Computed values

Calculations on TaNb$_{3}$Ti$_{2}$C$_{3}$ (space group P3m1, No. 156) with PET-MAD-S 1.6 (machine-learned potential) yield a volume per atom of 13.7 Å³/atom. Calculations on K$_{2}$TiO$_{3}$ (space group Imm2, No. 44) with PBEsol yield a volume per atom of 15.4 Å³/atom.